First-principles data

La2Au17 (space group R-3m) / r²SCAN / calculated density: 15.97 g/cm^3 / energy above the lowest-energy combination of other phases: 26 meV per atom / cohesive energy (E_coh): 3.81 eV atom⁻¹ / DOS at the Fermi level: 0.40 per eV per atom
SrZr(PO4)2 (space group P-1) / r²SCAN / calculated density: 3.91 g/cm^3 / energy above the lowest-energy combination of other phases: 5 meV per atom / cohesive energy (E_coh): 6.14 eV atom⁻¹
Cu2ZnSiTeS3 (space group Cm) / r2SCAN+rVV10 / calculated density: 4.71 g/cm^3 / energy above the lowest-energy combination of other phases: 49 meV per atom / cohesive energy (E_coh): 3.82 eV atom⁻¹
CaTiAs2 (space group R-3m) / r²SCAN / calculated density: 4.66 g/cm^3 / energy above the lowest-energy combination of other phases: -12 meV per atom / DOS at the Fermi level: 0.20 per eV per atom
LiCaGe2 (space group Pnma) / r²SCAN / calculated density: 3.81 g/cm^3 / energy above the lowest-energy combination of other phases: -13 meV per atom / cohesive energy (E_coh): 3.44 eV atom⁻¹ / DOS at the Fermi level: 0.33 per eV per atom
Ca3BN3 (space group P4/mmm) / r²SCAN / calculated density: 2.82 g/cm^3 / energy above the lowest-energy combination of other phases: -52 meV per atom / cohesive energy (E_coh): 5.10 eV atom⁻¹
Pd5HgSe (space group P4/mmm) / r²SCAN / calculated density: 11.52 g/cm^3 / energy above the lowest-energy combination of other phases: -18 meV per atom / DOS at the Fermi level: 0.34 per eV per atom
MnP-type IrSi (space group Pnma) / PBEsol / calculated density: 13.07 g/cm^3 / energy above the lowest-energy combination of other phases: -36 meV per atom / DOS at the Fermi level: 0.37 per eV per atom [lab value: density = 13.1 g/cm³]